r2SCAN+rVV10 run on Sc5SbTe5 (space group C2/m, monoclinic) finished: B0 = 58 GPa
hybrid DFT (HSE06) run on silicon ditelluride (space group I-42d, tetragonal), temperature: 300 finished: BTE-calculated κ_latt in the direction of easiest heat flow at 300 K (DFT-HSE06) = 3.31 W/mK, average isotopically pure lattice thermal conductivity at 300 K (BTE, HSE06) = 3.10 W/mK, Γ_4ph/Γ_total of heat-carrying modes (300 K, BTE, HSE06) = 13.4 %, phonon MFP at 50% of cumulative κL at 300 K from the HSE06 Boltzmann transport equation = 30.2 nm, a-axis lattice thermal conductivity at 300 K (BTE, HSE06) = 2.85 W/mK, lattice contribution to the thermal conductivity along b at 300 K (Boltzmann transport, HSE06 hybrid functional) = 2.85 W/mK
r2SCAN with independent particles and HSE06's gap, at long wavelengths run on YSiHBrF3 (space group Pm, monoclinic) finished: static birefringence Δn (IPA) = 0.228, n(0) (IPA) = 1.75
DFT (r2SCAN) run on SnGeSiO6 (space group P312, trigonal) finished: calculated smallest direct gap = 3.15 eV
r2SCANh run on Mg2Ga2(CN2)5 (space group P-1, triclinic) finished: calculated E_gap = 4.0 eV
r2SCAN+U run on CuPdO2 (space group I4_122, tetragonal), temperature: 300 finished: relative weight of four-phonon processes in the scattering of heat-conducting phonons at 300 K (r2SCAN+U Boltzmann transport) = 11.0 %, r2SCAN+U BTE phonon MFP at 50% thermal conductivity accumulation at 300 K = 188.1 nm, r2SCAN+U isotope effect P = κ_pure/κ_nat − 1 on the lattice thermal conductivity at 300 K = 6.5 %
DFT (r2SCAN) run on Nb4Be2C5 (space group P-3m1) finished: B0 = 285 GPa
r2SCAN+rVV10 run on Y2Mg2Ru (space group I4/mmm, tetragonal) finished: volume per atom = 24 A^3/atom